DFT results

When GdVO₄ (gadolinium orthovanadate) [P4/nbm, No. 125] ([110] axis strained by -3%, remaining dimensions unchanged) is calculated with PBEsol+U, the net magnetic moment μ is 1.17 Bohr magnetons per atom.
We ran rev-vdW-DF2 on CaFe2Al3 [P4/mmm] (+2.25% shear strain between [110] and [001]) and found that its mean density of states in a window of roughly ±0.2 eV centred on EF is 0.932 states/eV per atom, its spin polarization near the Fermi level is -55.78 %, its maximum spin magnetic moment on a single atom is 0.542 μB, its E_strain is 1.984 meV atom⁻¹ and its shearing stress is 1.875 GPa.
We ran HSE12 on Al₃O₆Sc [P6̄m2, No. 187] and found that its calculated bandgap energy is 4.92 eV.
When BaSnZnSb2 [Cmc21] is calculated with DFT-r2SCAN (remark: without LO-TO splitting), the top zone-centre optical mode is 152 cm-1.
We ran DFT-PBEsol on Br₆CsIn₂La [R3, No. 146] (remark: without LO-TO splitting) and found that its top zone-centre optical mode is 152 cm-1.
We ran DFT-PBEsol on ordered FrZn₀.₅Cd₀.₅I₃ [P3̄m1, No. 164] (remark: without LO-TO splitting) and found that its top zone-centre optical mode is 148 cm-1.
When ordered Hf₁.₅Zr₀.₅BS [P3m1, No. 156] is calculated with MACE-MPA-0 (machine-learned potential), the bulk modulus B is 160 GPa.
When As₂Ge₂Te₅ [P3̄m1, No. 164] (under biaxial strain of -2.4% in the (101̄0) plane, other dimensions fixed) is calculated with rVV10, the E_strain is 11.41 meV atom⁻¹ and the mean in-plane normal stress in the tension-positive convention is -2.831 GPa.
We ran DD-RSH-CAM on ordered Hf₀.₅Ti₀.₅S₂ [P3̄m1, No. 164] and found that its calculated minimum direct band gap is 1.502 eV.
We ran DFT-r2SCAN on Cs2ZrCl4Br2 [C2/m] (remark: doubtful) and found that its CBM effective mass is 2.43 m0.
When GeMg₆O₈ [Fm3̄m, No. 225] is calculated with DFT-PBEsol, the εs is 9.0.
We ran r²SCAN+D4 on MgZn7Si4 [P-43m] and found that its ΔE_mix vs. Fm3̄m Mg₂Si and Fm3̄m Zn₂Si is 6.448 meV atom⁻¹.
We ran DFT-HSE06 on CoI₆Sr₂ [C2/m, No. 12] and found that its calculated bandgap energy is 2.12 eV.
We ran DFT-r2SCAN on Al2B3N4Sb [Imm2] and found that its volumetric mass density is 4.088 g/cm3, its mean nearest-neighbor separation is 1.761 angstrom, its lattice constant a is 2.809 angstrom, its b-axis length is 2.859 angstrom, its lattice constant c is 26.72 angstrom and its average of the 4 shortest interatomic distances from the Sb site is 2.591 angstrom.
We ran DFT-HSE06 on AuSn [P6̄m2, No. 187] (lattice parameters set to AuAl values) and found that its calculated bandgap energy is 0.00 eV. Experiment gives unstrained AuSn (B8_1, P63/mmc) a band gap of 0 eV (a metal, no gap).
When Mg₂Ni₃W [P4/mmm, No. 123] is calculated with MACE-MPA-0 (machine-learned potential), the highest zone-center phonon frequency of the computed cell is 310.1 cm-1.